Computed values

With r2SCAN with semicore states, we obtain for a Ga atom (bonded to 5 O at 1.87 to 2.06 Å) in amorphous In-Ga-Zn oxide (In:Ga:Zn = 1:3:2) (defect-free, quenched sample 3) (remark: such values missed their lab check; a learned potential made the glass) a ⁷¹Ga quadrupole coupling C_Q (eQV_zz/h) of -16.2 MHz. Calculations on a Ga atom (bonded to 4 O at 1.82 to 1.89 Å) in amorphous InGaZnO4 (defect-free, quenched sample 4) with r2SCAN (remark: such values missed their lab check; a learned potential made the glass) yield a ⁷¹Ga quadrupole coupling C_Q (eQV_zz/h) of -12.4 MHz and an electric-field-gradient (EFG) asymmetry η of 0.39.